First-principles data

HSE06 predicts that CrB (Cmcm) (remark: without LO-TO splitting) has a highest-frequency Γ mode without LO–TO splitting of 845 1/cm.

PBEsol gives PdCu₅ (Cmmm) (remark: without LO-TO splitting) a highest-frequency Γ mode without LO–TO splitting of 253 1/cm.

EAM (force field) predicts that CoNi₅ (P6̄2m) (remark: without LO-TO splitting) has a highest-frequency Γ mode without LO–TO splitting of 311 1/cm.

PBEsol gives In₂BNSb₂ (Cm) (remark: without LO-TO splitting) a highest-frequency Γ mode without LO–TO splitting of 966 1/cm.

PET-MAD-S 1.6 (machine-learned potential) gives RuCu₂Al₂ (P3m1) (remark: without LO-TO splitting) a highest-frequency Γ mode without LO–TO splitting of 381 1/cm.

r2SCAN predicts that CsRbH2Br4 (I422) (remark: without LO-TO splitting) has a highest-frequency Γ mode without LO–TO splitting of 869 1/cm.

r2SCAN gives HgCd₂S₂Se (I4̄m2) (remark: without LO-TO splitting) a highest-frequency Γ mode without LO–TO splitting of 275 1/cm.

HSE06 gives SnTe3 (P4/mmm) (remark: without LO-TO splitting) a highest-frequency Γ mode without LO–TO splitting of 143 1/cm.

r2SCAN predicts that BaSnBiTaO₆ (Cm) (remark: without LO-TO splitting) has a highest-frequency Γ mode without LO–TO splitting of 780 1/cm.

EAM (force field) predicts that Heusler TiCu₂Al ((001)-plane biaxial strain: +1.6%) (remark: without LO-TO splitting) has a highest-frequency Γ mode without LO–TO splitting of 259 1/cm.

HSE06 gives Sr₂PdPtBi₂ (Pc) (remark: without LO-TO splitting) a highest-frequency Γ mode without LO–TO splitting of 168 1/cm.

MACE-MPA-0 (machine-learned potential) predicts that Sc2ZnSnO6 (R3) (remark: without LO-TO splitting) has a highest-frequency Γ mode without LO–TO splitting of 613 1/cm.